First-principles data

compound & symmetry & case & measured & theory & remark & result \\
\hline
B20 NiSi & P213 & (001) surface, 11.3 Å film & NiSi (Pnma): work function 4.82 eV & PBEsol & - & work function φ 4.78 eV \\
rhombohedral Sb$_3$As & R$\bar{3}$m, no. 166 & neutral As vacancy defect, 32-atom supercell at +1.5% equibiaxial strain parallel to (0001), As-rich growth conditions & - & optB88-vdW & doubtful: it includes the strain energy of another functional's geometry & defect formation enthalpy ΔH$_f$ 1.45 eV \\
cubic In$_4$SbAs$_3$ & P$\bar{4}$3m, no. 215 & - & - & PBE0 & - & calculated energy band gap 0.00 eV \\
tetragonal LuNi$_4$P$_2$(001) & P4$_2$/mnm, no. 136 & 3.5 Å thin film & - & PBEsol & doubtful & density of states within about 0.2 eV of the Fermi energy 0.768 states/eV per atom \\